* monoclinic KSrTiTaO₆ (space group Cm): r2SCAN+rVV10 energy of formation -3.3 eV per atom
* beta-AgI (space group P6₃mc): DFT-r2SCAN net moment 0.0 μB per atom
* tetragonal YSiF (space group P4/nmm): DFT-r2SCAN width of the hyperbolic range of photon energy 0.42 eV, chroma C* 10, lightness L* 78, redness a* 3, yellowness b* 9, least plasma energy over polarisations 0.95 eV
* monoclinic Cs₂HgGeTe₄ (space group C2/c): r2SCAN+rVV10 energy of formation -0.7 eV per atom